r2SCAN meta-GGA gives the 11 O atoms (those within 4 Å of the defect) at interstitial H (charge -1; as H on metal; nearest metals Zn at 1.6 Å, Zn at 2.0 Å, Zn at 2.6 Å, Ga at 3.1 Å and Ga at 3.2 Å) in InGaZnO4 (amorphous, low density, 5.53 g/cm³) (remark: not checked against measurements; a learned potential made the glass; usually not the lowest form at this charge; without the cell's charged background, about 0.2 eV higher per unit of positive charge) a mean initial-state O 1s binding-energy shift (relative to the same atoms without the defect) of -0.21 eV.

r2SCAN meta-GGA gives the 10 O atoms (those within 4 Å of the defect) at an O vacancy (charge 0; the missing O was bonded to 2 Ga and 2 Zn; nearest metals Ga at 1.4 Å, Ga at 1.6 Å, Zn at 2.3 Å, Zn at 2.8 Å and Zn at 2.9 Å) in amorphous gallium zinc oxide with an atomic Ga:Zn ratio of 1:1 (remark: not checked against measurements; a learned potential made the glass) a mean initial-state O 1s binding-energy shift (relative to the same atoms without the defect) of 0.02 eV.